First-principles data

Y6Al2O in Fm-3m, no. 225 was studied in SevenNet-l3i5 (machine-learned potential), where its volume equals 24 Å³/atom.
Within r²SCAN, In3AlP3Sb in Pmm2 (+3% biaxial strain in the (100) plane) is found to have an energy relative to the unstrained cell of 18.79 meV/atom and a mean in-plane stress, positive in tension of 3.677 GPa.
Within PBEsol+SOC, Li3Tl in Fm-3m, no. 225 (+0.5% biaxial strain in the (111) plane) is found to have a density of states within about 0.2 eV of the Fermi level of 0.395 states/eV per atom and a mean Fermi velocity of 7.880 10⁵ m/s.
Within GFN1-xTB (tight binding), BC8 Si (at 4 GPa) is found to have a lowest optical phonon at the zone centre (negative if imaginary) of 133.7 cm⁻¹.
AgCuCo2O4 in P-6m2 was studied in SCAN+rVV10, where its mean electron effective mass equals 0.74 m_e.
Within GGA-PBEsol, MgCd5S6 in C222, no. 21 is found to have a static dielectric constant of 9.
Mg2Pt in I4/mcm, no. 140 was studied in r²SCAN, where its phonon-limited resistivity at 300 K equals 10 μΩ cm.
Within r²SCAN, CuGaAl in I4mm, no. 107 is found to have a density of states within about 0.2 eV of the Fermi level of 0.316 states/eV per atom, a mean Fermi velocity of 12.53 10⁵ m/s, a Drude plasma energy (mean over directions) of 10.49 eV, a Drude plasma energy (in the basal plane) of 10.59 eV, a Drude plasma energy (along c) of 10.30 eV and a resistivity times mean free path, ρλ (mean over directions) of 6.248 10⁻¹⁶ Ω m².
CrMn2Ga in Fm-3m was studied in PBEsol+SOC (remark: doubtful: the result may owe much to the strain of another method's geometry), where its net magnetic moment equals 1.0 μB/atom.
In2SnBi2 in C2/m was studied in MS-B86bl, where its formation energy equals 0.0 eV/atom.
Within r2SCAN+D3(BJ), H6S2IBr in R3m, no. 160 (remark: doubtful: it relaxed to a cell whose proportions differ from the given one's by over 8%) is found to have a volume of 17 Å³/atom.
HfSnO4 in I-4m2, no. 119 was studied in mBEEF, where its formation energy equals -2.8 eV/atom.
TaAu3 in P4/mmm, no. 123 was studied in r²SCAN, where its formation energy equals -0.1 eV/atom.
Within HSE, PbO2 in C2/m, no. 12 is found to have a calculated band gap of 0.9 eV. Measurements on PbO2 (β, P42/mnm) find an optical gap of 1.7 eV.
Within GGA-PBEsol, Ba2Sr2P2O in I4/mmm, no. 139 (+1% biaxial strain in the (001) plane) is found to have a volume of 28 Å³/atom.
Within PET-OMAD-S (machine-learned potential), LaNi2Al3 in P6/mmm, no. 191 is found to have a bulk modulus of 99 GPa.